formula; symmetry; theory; remark; ΔE_mix vs. P-3m1 Sr3FeSn2O9 and P-3m1 Ba3FeSn2O9 [meV/atom]
Ba2SrFeSn2O9; P3m1; r²SCAN+rVV10; doubtful: it includes the strain energy of another functional's geometry; 2.321